DFT results

crystal, system, theory, remark, "EB(V 2p3/2) (adsorbate-free surface E_vac = 0, calibrated to one experimental line) [eV]"
"SiO2(101) (α-cristobalite, single SiOH: 4.9 nm⁻²)", "V atom (in C9H22O4V; bonded to 4 O, and to O of the surface) of the adsorbed product of the step O-H* + VO(OiPr)3 → O-V(OH)(OiPr)3*, adsorption density 0.61 nm⁻²", HSE06 ΔSCF on r²SCAN+rVV10 geometries, "its lab check passed, but had no case like this; its calibration, in a metal, may not carry over; the product may have lower forms; less sure for a transition metal in a compound", 523.58